r²SCAN+SOC run on ZrS (P63/mmc), (10-10) surface, 8.7 Å film finished: density of states N(E) averaged over approximately E_F ± 0.2 eV = 0.765 states/eV per atom